Computed values

| Crystal | Symmetry | System | Method | Remark | Computed E_gap [eV] |
|---|---|---|---|---|---|
| NaBaTiBiO6 | F-43m | -0.5% biaxial strain in the (001) plane | HSE06 | doubtful: two programs disagree under PBEsol | 2.40 |
| rhombohedral IrBO3 | R-3c, rhombohedral | - | PBEsol | - | 1.65 |